formula  symmetry  system  theory  result  measured
RbBiF4  I41/amd  -  DFT-r2SCAN  ρ 5.90 g cm⁻³; signed distance to the hull of all other phases (positive above) 53 meV per atom  RbBiF4 (Fm-3m): density = 6.3 g/cm³
TaCo2Ni  Ama2  -  DFT-r2SCAN  ρ 12.39 g cm⁻³; signed distance to the hull of all other phases (positive above) 2 meV per atom; cohesive energy of the solid 5.70 eV atom⁻¹; Fermi-level density of states 0.50 per eV per atom  -
Ge2KPdPt  I4mm  -  r2SCAN+rVV10  ρ 7.94 g cm⁻³; cohesive energy of the solid 4.22 eV atom⁻¹; Fermi-level density of states 0.41 per eV per atom  -
lanthanum oxysulfate (La2O2(SO4))  C2/c  -  DFT-r2SCAN  ρ 5.44 g cm⁻³; signed distance to the hull of all other phases (positive above) -121 meV per atom; cohesive energy of the solid 6.05 eV atom⁻¹  density = 5.58 g/cm³ (X-ray density)
GdNiZn  P-62m  -  DFT-r2SCAN  ρ 8.71 g cm⁻³; signed distance to the hull of all other phases (positive above) 5 meV per atom; cohesive energy of the solid 3.76 eV atom⁻¹; Fermi-level density of states 0.69 per eV per atom  -
Pd3Sb  Fm-3m  -  DFT-r2SCAN  ρ 11.26 g cm⁻³; signed distance to the hull of all other phases (positive above) 57 meV per atom; cohesive energy of the solid 4.08 eV atom⁻¹; Fermi-level density of states 0.44 per eV per atom  -
Sr2ScRh3  Immm  -  DFT-r2SCAN  ρ 6.23 g cm⁻³; signed distance to the hull of all other phases (positive above) 137 meV per atom; cohesive energy of the solid 4.37 eV atom⁻¹; Fermi-level density of states 0.45 per eV per atom  -
ScZrCH  P3m1  -  BEEF-vdW  ρ 4.66 g cm⁻³; Fermi-level density of states 0.51 per eV per atom  -
B4K2Rh5  Fmmm  -  DFT-r2SCAN  ρ 6.67 g cm⁻³; signed distance to the hull of all other phases (positive above) 80 meV per atom; cohesive energy of the solid 5.12 eV atom⁻¹; Fermi-level density of states 0.36 per eV per atom  -
boron oxyfluoride (BOF)  Pmn2_1  -  r2SCAN+D4  ρ 2.91 g cm⁻³; signed distance to the hull of all other phases (positive above) 34 meV per atom  -
aluminum vanadate (AlVO4)  R-3  -  r2SCAN+rVV10  ρ 3.35 g cm⁻³; signed distance to the hull of all other phases (positive above) 110 meV per atom; cohesive energy of the solid 6.13 eV atom⁻¹  -
ClSeTi  P2_1/m  -  r2SCAN+rVV10  ρ 4.10 g cm⁻³; signed distance to the hull of all other phases (positive above) 42 meV per atom; cohesive energy of the solid 4.59 eV atom⁻¹; Fermi-level density of states 0.26 per eV per atom  -
Ac2S2Te  P-3m1  -  r2SCAN+rVV10  ρ 6.47 g cm⁻³; signed distance to the hull of all other phases (positive above) -36 meV per atom; cohesive energy of the solid 5.63 eV atom⁻¹  -
Ag2AsPd8  P4/mmm  -  DFT-r2SCAN  ρ 10.94 g cm⁻³; signed distance to the hull of all other phases (positive above) 11 meV per atom; cohesive energy of the solid 3.93 eV atom⁻¹; Fermi-level density of states 0.78 per eV per atom  -
CsNi2Si2  I4/mmm  -  DFT-PBE  ρ 4.49 g cm⁻³; cohesive energy of the solid 4.02 eV atom⁻¹; Fermi-level density of states 0.54 per eV per atom  -
HfIr3Sb3Zr2  Imm2  -  r2SCAN+D4  ρ 11.51 g cm⁻³; signed distance to the hull of all other phases (positive above) -1 meV per atom  -
IrTaTe2  P3m1  -  r2SCAN+rVV10  ρ 10.01 g cm⁻³; signed distance to the hull of all other phases (positive above) 91 meV per atom; cohesive energy of the solid 5.65 eV atom⁻¹  -
ScCo4B4  I41/acd  -  DFT-r2SCAN  ρ 6.52 g cm⁻³; cohesive energy of the solid 5.73 eV atom⁻¹  -
PaRu3  Pm-3m  -  DFT-PBE  ρ 13.48 g cm⁻³; signed distance to the hull of all other phases (positive above) -60 meV per atom; cohesive energy of the solid 7.16 eV atom⁻¹; Fermi-level density of states 1.09 per eV per atom  -
Hf2CSe  P63/mmc  -  DFT-r2SCAN  ρ 11.73 g cm⁻³; cohesive energy of the solid 7.02 eV atom⁻¹; Fermi-level density of states 0.145 per eV per atom  -
Mo2SbSe2  P2_1/m  -  DFT-r2SCAN  ρ 7.72 g cm⁻³; signed distance to the hull of all other phases (positive above) 46 meV per atom; cohesive energy of the solid 4.19 eV atom⁻¹; Fermi-level density of states 0.42 per eV per atom  -
KP3Si3  P2/m  nonmagnetic calculation  r2SCAN+rVV10  ρ 2.10 g cm⁻³; cohesive energy of the solid 4.07 eV atom⁻¹  -
HfOsPt2  P-3m1  -  DFT-r2SCAN  ρ 19.99 g cm⁻³; signed distance to the hull of all other phases (positive above) 115 meV per atom; cohesive energy of the solid 7.24 eV atom⁻¹; Fermi-level density of states 0.57 per eV per atom  -
RaPtP  P-6m2  -  DFT-r2SCAN  ρ 9.81 g cm⁻³; signed distance to the hull of all other phases (positive above) 95 meV per atom; cohesive energy of the solid 4.54 eV atom⁻¹; Fermi-level density of states 0.51 per eV per atom  -
CsLuO2  P6_3/mmc  -  r2SCAN+rVV10  ρ 8.12 g cm⁻³; cohesive energy of the solid 5.72 eV atom⁻¹  CsLuO2 (phase not stated): density = 7.8 g/cm³
BiOPrSe2  P4/nmm  -  r2SCAN+rVV10  ρ 7.07 g cm⁻³; signed distance to the hull of all other phases (positive above) 10 meV per atom  -
YFeCoSi2  I-4m2  -  DFT-r2SCAN  ρ 5.88 g cm⁻³; signed distance to the hull of all other phases (positive above) 19 meV per atom; cohesive energy of the solid 5.22 eV atom⁻¹; Fermi-level density of states 0.42 per eV per atom  -
AsNbO5  C2  -  r2SCAN+D4  ρ 4.71 g cm⁻³; signed distance to the hull of all other phases (positive above) 12 meV per atom  -
rocksalt calcium selenide  -  -  DFT-r2SCAN  ρ 3.78 g cm⁻³; signed distance to the hull of all other phases (positive above) -388 meV per atom; cohesive energy of the solid 4.63 eV atom⁻¹  density = 3.82 g/cm³, cohesive energy = 191 kcal/mol (298 K)
Lu2HfO4I2  I4/mmm  -  r2SCAN+rVV10  ρ 8.54 g cm⁻³; signed distance to the hull of all other phases (positive above) 68 meV per atom; cohesive energy of the solid 6.52 eV atom⁻¹  -
Cu4KTe3  P4/mmm  -  r2SCAN+rVV10  ρ 6.21 g cm⁻³; cohesive energy of the solid 3.42 eV atom⁻¹; Fermi-level density of states 0.284 per eV per atom  -
AlB2O6Y  R-3  -  DFT (LDA)  ρ 4.11 g cm⁻³  -